formula	case	theory	remark	result
α-quartz SiO2(0001) with 9.7 geminal silanols per nm²	etch step (*O)Si(OH)3 + HF(g) → *OH + SiF(OH)3(g) (HF breaking the last Si-O back bond; once the site has reacted with 1 H2O), 1.44 nm² cell	HSE06-D3(BJ)//r2SCAN+rVV10	r2SCAN+rVV10 missed its lab check on barriers	reaction barrier measured from the adsorbed initial state 1.25 eV; E_TS (relative to separated reactants) 0.96 eV; backward activation energy E_a,b (adsorbed products as reference) 1.71 eV; ΔE_overall (maximum of later-state minus earlier-state energy, incl. desorption) 1.25 eV
indium gallium oxide (amorphous, 3 In per 1 Ga)	O atom (bonded to 2 In and 1 Ga; to 3 In and 1 Ga without the defect; 2.84 Å from the defect) at an O vacancy holding one H (charge -1; as H on metal; the missing O was bonded to 2 In and 1 Ga; nearest metals In at 2.0 Å, In at 2.0 Å, In at 3.4 Å, In at 3.4 Å and In at 3.5 Å)	DFT-r2SCAN	such values missed their lab check; a learned potential made the glass; metals trap two of the electrons, and in HSE06 such forms are almost never as stable as charge +1	¹⁷O quadrupolar coupling constant C_Q 4.61 MHz; quadrupolar asymmetry parameter η_Q 0.86
Sb on the Si sublattice at the Σ3 (111)[1-10] symmetric tilt GB of CaF2-type NiSi2	0.88 nm² per solute atom	RPBE	not checked against measurements	min E_seg vs. substitutional solute in bulk NiSi2 (E_seg < 0: segregation favored) -1.54 eV
Si-N hydrolysis in Si(OH)3-NHSiH3 (SiN cluster model, aqueous, ethylenediamine-assisted)	with 3 extra explicit water molecules and 1 M etchant, via an associative route	PBE0-D3(BJ)/SMD//B3LYP-D4	this method missed its lab check; ωB97M-V's Si-N barriers are far below those from measured etch rates	Gibbs free energy barrier at 25 °C (largest rise from the reactants or any preceding minimum) 63.1 kJ/mol; lg(k/s⁻¹) per bond from Eyring theory at 25 °C and c(etchant) = 1 mol/L 1.7